1L MoSi2N4 on a chromium(110) electrode was studied in r2SCAN+rVV10, where its unrelaxed W_sep equals 0.901 J m-2, its vertical distance between the monolayer and the surface equals 2.20 Å, its contact work function equals 5.07 eV and its vacuum level change (sheet-covered minus bare surface) equals -1.58 eV.
MoTeSe/WSSe bilayer was studied in r2SCAN+rVV10, where its binding energy per unit area equals 17.6 meV/Å^2, its vertical distance between the layers equals 3.53 Å and its interface dipole equals 0.0627 eV.
CsY2F7 (cesium yttrium fluoride) (Cmmm) was studied in r²SCAN, where its cell volume per atom equals 17.7 Å³/atom.
a film of MgCu2-type NdPt2(111) on trigonal CaZn2As2(0001) was studied in r2SCAN+rVV10, where its shortest film–substrate distance equals 2.43 Å and its interface dipole equals -0.189 eV.
cubic barium telluride (100) on orthorhombic perovskite barium titanate (100) was studied in r2SCAN+rVV10 with HSE06 band edges, where its valence band offset ΔE_v (positive if lower in BaTiO3) equals 2.65 eV and its conduction band offset ΔE_c (positive if lower in BaTiO3) equals 1.18 eV.
cadmium sulfide (10-10) covered by holmium was studied in r²SCAN, where its specific interfacial energy equals -4.30 J m-2.
the Hf0.9Be0.1O1.9–4H-SiC interface was studied in r2SCAN with hybrid band edges (remark: a learned potential made the glass), where its valence band offset (hole barrier) equals 2.16 eV.
MgBr2 on PbBi2Te4 was studied in HSE06 with r2SCAN's spin-orbit shift, where its calculated energy gap of MgBr2 equals 5.90 eV.
InB3O6 (C2) was studied in r²SCAN, where its bulk modulus K equals 93 GPa.
Within r2SCAN+rVV10, a film of cubic cadmium selenide (111)A on rhombohedral boron(10-11) is found to have a shortest film–substrate distance of 2.06 Å and an interface dipole of -0.730 eV.
Within r2SCAN+rVV10, η-Hf3N2 is found to have a r2SCAN+rVV10 work of adhesion W_ad with Mg(0001) of 1.75 J m-2, a r2SCAN+rVV10 interfacial energy with Mg(0001) of 1.03 J m-2 and a r2SCAN+rVV10 wetting ratio with Mg(0001) of 1.235.
hexagonal tungsten diselenide (0001) on rhombohedral MgPSe3(0001) was studied in r2SCAN+rVV10 with HSE06 band edges, where its valence band offset ΔE_v (positive if lower in MgPSe3) equals 1.66 eV and its conduction band offset ΔE_c (positive if lower in MgPSe3) equals 0.0701 eV.
NaCl-type potassium iodide (100) on monoclinic zinc metasilicate (110) was studied in r2SCAN+rVV10 with HSE06 band edges, where its valence band offset ΔE_v (positive if lower in ZnSiO3) equals 1.75 eV and its conduction band offset ΔE_c (positive if lower in ZnSiO3) equals 0.907 eV.
Within r2SCAN+rVV10 with HSE06 band edges, trigonal BaMg2As2(0001) on α-CaF2(111), fit 2 is found to have a valence band offset ΔE_v (positive if lower in CaF2) of 6.28 eV and a conduction band offset ΔE_c (positive if lower in CaF2) of -1.64 eV.
In2AlP3 (indium aluminum phosphide) (Imm2) was studied in r2SCAN+rVV10, where its magnetization M equals 0.00 μB per atom.
the AlSb0.5As0.5/gallium antimonide heterojunction, (110) orientation, at the in-plane lattice constant of GaSb was studied in HSE06 with spin–orbit coupling, where its conduction band offset ΔE_c (positive if lower in AlSb0.5As0.5) equals -0.207 eV, its valence band offset ΔE_v (positive if lower in GaSb) equals -0.609 eV, its calculated energy gap of AlSb0.5As0.5 equals 1.41 eV and its calculated energy gap of GaSb equals 0.593 eV.
trigonal titanium disulfide (0001) on tetragonal thallium indium diselenide (110) was studied in r2SCAN+rVV10 with HSE06 band edges, where its valence band offset ΔE_v (positive if lower in TlInSe2) equals -0.293 eV and its conduction band offset ΔE_c (positive if lower in TlInSe2) equals -0.627 eV.
the Ti-Ni-Cu compound TiNiCu (I4mm) (partner: Zn(0001)) was studied in a learned potential, on a structure that it relaxed and DFT didn't, where its MLIP work of adhesion W_ad with Zn(0001) (MLIP-relaxed structure, no DFT relaxation) equals 2.66 J m-2, its wetting ratio with the zinc (0001) surface predicted by a machine-learning force field on a geometry optimised by that force field and not by DFT equals 2.21 and its interfacial energy γ_int against Zn(0001) computed and optimized with a machine learning interatomic potential without DFT optimization equals 0.12 J m-2.
monoclinic lead sesquioxide (10-1) on orthorhombic lanthanum indate (100) was studied in r2SCAN+rVV10 with HSE06 band edges, where its valence band offset ΔE_v (positive if lower in LaInO3) equals 0.478 eV and its conduction band offset ΔE_c (positive if lower in LaInO3) equals -1.88 eV.
Within r2SCAN+rVV10, a film of face-centered cubic platinum(110) on monoclinic tantalum triselenide (001), fit 2 is found to have an ideal work of separation of 1.95 J m-2, a shortest film–substrate distance of 2.33 Å and a contact potential across the interface of -0.146 eV.
Within r2SCAN+rVV10 with HSE06 band edges, tetragonal Mo5Ge3(101) deposited on monoclinic tantalum pentoxide (100) (remark: this method failed a lab check: a barrier's change between two metals on one substrate) is found to have a barrier height Φ_Bn of 0.730 eV and a barrier height Φ_Bp of 3.96 eV.
a film of cubic zirconia(111) on cubic gallium nitride (110) was studied in r2SCAN+rVV10, where its ideal work of separation equals 1.96 J m-2, its shortest film–substrate distance equals 1.87 Å and its interface dipole equals -0.185 eV.
Within r2SCAN with hybrid band edges, the P0.9Al0.1O2.4–4H-SiC interface (remark: a learned potential made the glass; this method failed a lab check: barrier for electrons) is found to have a conduction band offset (P0.9Al0.1O2.4 relative to 4H-SiC) of 4.95 eV.
rhombohedral sodium bismuthate (0001) on hexagonal molybdenum diselenide (0001) was studied in r2SCAN+rVV10 with HSE06 band edges, where its valence band offset ΔE_v (positive if lower in MoSe2) equals -2.25 eV and its conduction band offset ΔE_c (positive if lower in MoSe2) equals -1.02 eV.